First-principles data

We ran SevenNet-l3i5 (machine-learned potential) on ScAlN2(110) surface (space group #123) (film 4.3 angstroms in thickness) and found that its specific surface energy is 0.92 J m⁻².
When In_Sc^{×} in YSc2InN4 (space group #166) (supercell size: 32 atoms) is calculated with hybrid DFT (HSE06), the calculated largest gap near EF is 1.901 eV and the calculated E_LUMO − E_HOMO is 1.901 eV.
We ran SevenNet-l3i5 (machine-learned potential) on N_O (next to 2 Ir and 1 Ti) in TiIr2NbO8 (space group #65) (1/16 substitution) and found that its substitution energy is 2.71 eV.
When Nb_Zr in ZrGeO4 (space group #119) (1/5 substitution) is calculated with DFT (PBE) (remark: doubtful), the total spin moment ms of the cell is 0.227 μB and the highest spin magnetic moment among all atomic sites is 0.149 μB.
We ran DFT (PBEsol) on N substituting for O (next to 2 P) in ZrP2O7 (space group Pa-3) (1 in 28) (remark: doubtful: it includes the strain energy of another functional's geometry) and found that its substitution energy is 4.55 eV.
We ran DFT (LDA) on Cd_Ga (site 2 of 4) in Ga4N3P (space group #156) (1/16 substitution) and found that its DOS near EF (about ±0.4 eV) is 0.054 states/eV per atom.
When Sc2Al3InN6 (space group #12) is calculated with PET-MAD-S 1.6 (machine-learned potential) (remark: doubtful: the cell and its end members may not have kept one structure), the ΔH_mix relative to Sc5InN6 (C2/m) and Al5InN6 (C2/m) is 141.5 meV atom⁻¹.
When Cd2HgSeTe2(11-20) surface (space group #156) (film 4.5 angstroms in thickness) is calculated with PET-MAD-S 1.6 (machine-learned potential), the specific surface energy is 0.21 J m⁻².
We ran DFT (LDA) on GeBi2Te4 (space group #119) and found that its maximum zone-centre vibrational frequency of the computational cell is 106.6 cm-1.
We ran revPBE on ZrWC2 (space group #187) and found that its DOS near EF (about ±0.4 eV) is 0.573 states/eV per atom.
When Sb substituting for Te (site 3 of 7) in Cd3Hg2Zn2Te7 (space group R3m) (14.3% Sb) is calculated with PBE+D3 (remark: doubtful), the total spin moment ms of the cell is 0.108 μB and the highest spin magnetic moment among all atomic sites is 0.073 μB.
When an ultrathin sheet of SnO (space group #31) (number of layers: 2) is calculated with PET-OMAD-S+D3(BJ) (machine-learned potential), the cleavage energy Ecl is 0.63 J m⁻².
We ran HSE06+D3(BJ) on Bi4Sb4S6TeSe5 (space group Pm) and found that its calculated bandgap is 0.55 eV.
When an ultrathin sheet of GeMoTe3 is calculated with DFT (PBE) (remark: not the ground state), the mean nearest-neighbor separation is 2.632 angstrom, the geometric thickness (center to center of the outermost atoms) is 3.525 angstrom, the a is 7.001 angstrom and the average distance between Mo and its 6 nearest neighbours is 2.837 angstrom.
When Bi substituting for Sn (site 4 of 4) in ZrSn4S8Se2 (space group P3m1) (8.33% Bi) is calculated with DFT (LDA), the calculated E_LUMO − E_HOMO is 0.000 eV.
We ran revTPSS on MgHgTe2(11-20) surface (space group #160) (film 6.9 angstroms in thickness) and found that its calculated Eg (direct) is 1.439 eV.
When GeSc2Se2Te2 (space group #44) is calculated with DFT (PBEsol), the a is 5.600 angstrom, the lattice constant b is 5.691 angstrom, the c-axis lattice parameter is 11.14 angstrom, the D_calc is 5.384 g cm⁻³, the mean nearest-neighbor separation is 2.695 angstrom and the minimum nearest-neighbour distance is 2.604 angstrom.
We ran DFT (PBE) on Mg6SnZnO8 (space group #12) and found that its mean electronic dielectric constant ε∞ is 4.545 and its polarization-averaged long-wavelength refractive index is 2.132.
We ran DFT (PBE) on HfZrCrN3(110) surface (space group #107) (film 6.7 angstroms in thickness) and found that its net spin moment is 0.48 Bohr magnetons per atom.
When alpha-KBH4(110) surface (space group #216) (film 9.4 angstroms in thickness) is calculated with DFT (LDA), the specific surface energy is 0.31 J m⁻².
We ran vdW-DF-cx on a neutral Zn vacancy (site 2 of 4) in Mg3Zn4O7 (space group R3m) (42-atom cell, from the pure elements) (remark: doubtful: it includes the strain energy of another functional's geometry) and found that its formation energy is 6.24 eV.
We ran DFT (PBE) on Y2In2Sc4AlGa3N12 (space group C2) and found that its mean atomic volume is 11.8 Å³/atom.
When the (010) surface of HfTiGe2 (space group P21/m) (7.6 Å film) is calculated with DFT (PBEsol), the E_vac − EF is 3.79 eV.
We ran DFT (PBEsol) on Br_S (site 2 of 3) in a sheet of W2MoS3Se3 (1/9 substitution) and found that its calculated largest gap near EF is 1.304 eV and its calculated E_LUMO − E_HOMO is 0.102 eV.
When rutile-type ZrO2(001) surface (film 8.1 angstroms in thickness) is calculated with DFT (PBEsol), the electron affinity χ is 2.15 eV. Experiment gives ZrO2 (phase not stated) an electron affinity of 2.07 eV.
We ran WC on CoCu (space group #187) and found that its net spin moment is 0.75 Bohr magnetons per atom.
We ran r²SCAN+rVV10 on LaMnAs(100) surface (space group #129) (film 8.0 angstroms in thickness) and found that its net spin moment is 0.77 Bohr magnetons per atom.
We ran DFT (PBEsol) on the (0001) surface of HfNi3 (space group R-3m) (19.0 Å film) and found that its E_vac − EF is 4.64 eV.
We ran DFT (PBEsol) on Pd4TeS7 (space group R3) (remark: doubtful: it includes the strain energy of another functional's geometry) and found that its ΔH_mix relative to PdTe2 (Pa-3) and PdS2 (Pa-3) is 30.78 meV atom⁻¹.
When Ge substituting for Al in MgInAlO4 (space group R3m) (1 in 4) is calculated with DFT (r2SCAN), the substitution energy is 5.72 eV.
When V_As^{×} in In4AsSb3 (space group #115) (supercell size: 32 atoms) is calculated with DFT (PBE), the calculated E_LUMO − E_HOMO is 0.000 eV.
When In_i^{×} in GaIn3N4 (space group #215) (relative to the pure elements, supercell of 32 atoms) is calculated with PBE+D3(BJ) (remark: doubtful: it includes the strain energy of another functional's geometry), the formation energy is 5.26 eV.